Within PBEsol, C14 TiCr$_2$ (at 6 GPa) is found to have a density of states within about 0.4 eV of the Fermi energy of 0.732 states/eV per atom.
SnSeS in P4/mbm (on the lattice of PbSeS) was studied in r2SCAN, where its density of states within about 0.4 eV of the Fermi energy equals 0.066 states/eV per atom.
Within r2SCAN-L, Zr$_6$GeSb$_2$ in P$\bar{6}$2m (P-62m order with 50% unlike pairs) is found to have a density of states within about 0.4 eV of the Fermi energy of 0.606 states/eV per atom.
Mn$_3$Ag$_5$ in P2/m was studied in BEEF-vdW, where its density of states within about 0.4 eV of the Fermi energy equals 0.751 states/eV per atom and its maximum site-projected spin moment equals 3.930 μB.